alpha-Ga2O3 (R-3c), Ni on Ga's site, charge -1, 2 unpaired electrons, no free-carrier scattering, 1e20 defects/cm³ | PBEsol (partly with r2SCAN force constants) + T-matrix and Boltzmann transport (remark: the same calculation in r2SCAN missed its lab check on dopants that give free carriers; the defect's scattering is probably a little low; leaves out scattering by the defect's spin or reorientation) | average defect scattering rate of 1.5 THz phonons from the force-constant difference alone 0.11 ns⁻¹ | average defect scattering rate of 2 THz phonons from the force-constant difference alone 0.44 ns⁻¹ | average defect scattering rate of 3 THz phonons from the force-constant difference alone 3.6 ns⁻¹ | average defect scattering rate of 4 THz phonons from the force-constant difference alone 16 ns⁻¹ | average defect scattering rate of 6 THz phonons from the force-constant difference alone 12 ns⁻¹ | average defect scattering rate of 8 THz phonons from the force-constant difference alone 31 ns⁻¹
B4 zinc oxide, Cr-for-Zn substitution, q = +1, S = 3/2, without phonon–carrier scattering, n_def = 1×10²⁰ cm⁻³ | PBEsol (partly with r2SCAN force constants) + T-matrix and Boltzmann transport (remark: the same calculation in r2SCAN missed its lab check on dopants that give free carriers; the defect's scattering is probably a little low; leaves out scattering by the defect's spin or reorientation; the force constants are rough; sensitive to a small gap between the defect's levels) | average defect scattering rate of 1.5 THz phonons from the force-constant difference alone 19 ns⁻¹ | average defect scattering rate of 2 THz phonons from the force-constant difference alone 57 ns⁻¹ | average defect scattering rate of 3 THz phonons from the force-constant difference alone 57 ns⁻¹ | average defect scattering rate of 4 THz phonons from the force-constant difference alone 43 ns⁻¹